Simulation summary

1. AgLaSeSO₈ (#156), (0001) in-plane biaxial strain of -1.2%: r²SCAN V/N 16 Å3/atom
2. Ga₃PtCd₃Ge₂ (#189), 9 GPa: HSEsol calculated energy band gap 0.0 eV
3. KLaF₄ (#123): PBEsol+U+D3(BJ) calculated direct band gap 6.647 eV
4. RuN₃O₃Br (#186), with the lattice vectors of FeN₃O₃Br: rVV10 electron effective mass 5.98 mₑ
5. Cu4Rh2NiAl7 (C2/m): PBEsol V/N 13 Å3/atom
6. CrTiN (#129): HSE06 C33 510.5 GPa, C44 149.9 GPa, ν_VRH 0.245, polycrystalline longitudinal sound velocity 9.235 km s⁻¹, isotropic aggregate V_S 5.364 km s⁻¹, Θ_D (elastic) 820.1 K
7. GaRu₃ (#225): LAK total magnetic moment per atom 0.7 μB per atom
8. MoHf₆Si (#200): r²SCAN formation energy from the elements 0.0 eV atom⁻¹
9. SnHf₃C₄ (#6): TM calculated energy band gap 0.0 eV
10. In₂Sc₂Al₃N₇ (#139), (001) in-plane biaxial strain of -1.5%: HSE06 calculated energy band gap 1.6 eV
11. Ta₂C₃ (#63): PBEsol formation energy from the elements 0.3 eV atom⁻¹
12. cristobalite-like GeSe₂ (#122): PBEsol C33 35.29 GPa, C44 21.09 GPa, ν_VRH 0.245, polycrystalline longitudinal sound velocity 2.639 km s⁻¹, isotropic aggregate V_S 1.534 km s⁻¹, Θ_D (elastic) 169.2 K